Computed values

amorphous SiO$_2$ with a methylated surface, used as a model of SiOCH, having 2.8 Si-CH$_3$ and 1.4 OH per square nanometer, reaction BuSH → SBu* + H* (by S-H scission, opening one of the surface's Si-O bonds; BuSH = butanethiol), 1.45 nm² supercell by HSE06-D3(BJ)//r²SCAN+rVV10 (remark: r2SCAN+rVV10 missed its lab check on barriers; one patch of a glass that a learned potential made; the slab may have a lower form) → activation barrier relative to the adsorbed state 1.46 eV, transition-state energy relative to the separated reactants 0.58 eV
clean Si(001)-2×1, reaction BH3(g) → BH2* + H* (dissociative adsorption) at neighbouring atoms of two dimers in one row (bare Si and bare Si), 2.36 nm² cell by rev-vdW-DF2//r²SCAN+rVV10 (remark: r2SCAN+rVV10 missed its lab check on barriers; a higher saddle may lie on the way; the path was followed in a higher electronic state; the saddle covers only a later part of the step) → E$_a$ from the adsorbed state 0.69 eV, transition-state energy relative to the separated reactants -1.26 eV, E$_a$,rev 0.41 eV
GaAs(110) with OH on every surface Ga and H on every surface As, one per atom, reaction O-H* + MoO2Cl2 → O-MoO2Cl* + HCl (first ligand exchange), 1.35 nm² surface cell by RPBE//r²SCAN+rVV10 (remark: r2SCAN+rVV10 missed its lab check on barriers) → E$_a$ from the adsorbed state 0.65 eV, transition-state energy relative to the separated reactants 0.65 eV, reverse reaction barrier relative to the adsorbed product state 0.15 eV, overall activation energy, largest rise from any state to a later one, with desorption included 0.65 eV
NH$_2$/NH$_3$-terminated AlN(0001), with NH$_2$ on 3/4 and NH$_3$ on 1/4 of the topmost Al atoms, reaction Ru(chd)(CO)3 → Ru(chd)(CO)2* + CO (Ru(chd)(CO)3 = tricarbonyl(1,3-cyclohexadiene)ruthenium), 1.00 nm² supercell by rev-vdW-DF2//r²SCAN+rVV10 (remark: r2SCAN+rVV10 missed its lab check on barriers; the polar slab has an unscreened field) → activation barrier relative to the adsorbed state 2.13 eV, transition-state energy relative to the separated reactants 1.62 eV
amorphous Al2O3 with 7.2 OH per nm², reaction nPrCOOH → C4H7O2* + H* (nPrCOOH = butanoic acid), 1.11 nm² cell by r²SCAN+rVV10 (remark: this method missed its lab check on barriers; one patch of a glass that a learned potential made; the slab has a lower form) → activation barrier relative to the adsorbed state 0.02 eV, transition-state energy relative to the separated reactants -1.54 eV
Pt(111) clean surface, reaction RuCp2 → Ru(C5H5)* + C5H5* (dissociative adsorption), 1.07 nm² surface cell by rev-vdW-DF2//r²SCAN+rVV10 (remark: r2SCAN+rVV10 missed its lab check on barriers; a higher saddle may lie on the way; its electronic state is in doubt; the saddle covers only a later part of the step) → reaction barrier referenced to the starting point of the path 0.34 eV, transition-state energy relative to the separated reactants -1.28 eV, E$_a$,rev 0.85 eV, overall barrier height, largest energy difference between any state and a later, higher one 0.34 eV
Si0.5Ge0.5(100)-(2×1), with one Cl on each dimer atom, etch step (*Ge)(*Si)(*SiCl)GeCl + HCl(g) → (*Si)(*SiCl)GeCl2 + *GeH (HCl breaking the Ge-Ge back bond), at the Ge that starts bonded to Cl at 2.16, Si at 2.40, Si at 2.47 and Ge at 2.44 Å, whose 2.44 Å bond breaks, 1.22 nm² cell by HSE06-D3(BJ)//r²SCAN+rVV10 (remark: r2SCAN+rVV10 missed its lab check on barriers; a lower path may exist; one random arrangement of the alloy) → E$_a$ (from the adsorbed state) 2.03 eV, transition-state energy relative to the separated reactants 1.85 eV, E$_a$,rev 1.22 eV, ΔE‡_overall (maximum of E$_j$ − E$_i$ with state j after state i) 2.03 eV
m-HfO$_2$(-111), clean surface, ligand transfer O* + NbCl5 → O-NbCl4* + Cl*, which hands Cl to a top Hf atom (originally bonded to 6 O), 1.31 nm² surface cell by RPBE//r²SCAN+rVV10 (remark: not checked against measurements; a higher saddle may lie on the way) → E$_a$ from the adsorbed state 0.32 eV, transition-state energy relative to the separated reactants -0.77 eV, reverse reaction barrier 0.27 eV
fluorinated rutile SnO$_2$(110) (9.3 F/nm²), ligand transfer F* + SiCl4 → Cl* + SiFCl3, which hands Cl to a top Sn atom (originally bonded to 5 O and 1 F), 1.29 nm² surface cell by rev-vdW-DF2//r²SCAN+rVV10 (remark: r2SCAN+rVV10 missed its lab check on barriers; sensitive to the slab's thickness) → E$_a$ from the adsorbed state 1.12 eV, transition-state energy relative to the separated reactants 0.77 eV, activation energy of the reverse reaction, measured from the adsorbed products 1.84 eV, overall energy barrier, desorption included (largest energy rise from any state to any later state) 1.12 eV
bare Mo(110), reaction BCl3 → BCl2* + Cl* (dissociative adsorption), 1.12 nm² cell by rev-vdW-DF2//r²SCAN+rVV10 (remark: r2SCAN+rVV10 missed its lab check on barriers) → E$_a$ from the adsorbed state 0.08 eV, transition-state energy relative to the separated reactants -2.07 eV, E$_a$,rev 0.96 eV
(0001) surface of β-Si$_3$N$_4$ terminated by NH$_2$ (6.0 nm⁻²) and NH (6.0 nm⁻²), etch step (*N)2(*NH)Si(CF3) + HCl(g) → (*N)2(*NH)SiCl + CHF3(g) (HCl replacing CF3), 1.50 nm² surface cell by HSE06-D3(BJ)//r²SCAN+rVV10 (remark: r2SCAN+rVV10 missed its lab check on barriers) → E$_a$ (from the adsorbed state) 2.28 eV, transition-state energy relative to the separated reactants 2.06 eV, activation energy of the reverse reaction starting from the adsorbed products 3.73 eV
Ru(0001) with 1.0 O per nm² on its terrace, etch step *RuO2 + *O → RuO3(g) (the Ru is an adatom, and takes O from the terrace), 1.01 nm² cell by rev-vdW-DF2//r²SCAN+rVV10 (remark: not checked against measurements; a higher saddle may lie on the way; its electronic state is in doubt) → activation energy barrier 1.12 eV, activation energy of the reverse reaction, measured from the adsorbed products 0.02 eV, overall energy barrier, desorption included (largest energy rise from any state to any later state) 5.48 eV
bare W(110), reaction C6H13S* + H2O → HexSH + OH* at a full inhibitor layer of hexanethiol (bound by HexSH → C6H13S* + ½ H2; 6.1 per nm²), 1.48 nm² cell by optB88-vdW//r²SCAN+rVV10 (remark: r2SCAN+rVV10 missed its lab check on layers' densities and losses; a higher saddle may lie on the way; an unconfirmed saddle; includes a rearrangement of the surface; the reference surface relaxed to a lower form; the saddle may be that of another motion) → activation barrier relative to the adsorbed state 0.82 eV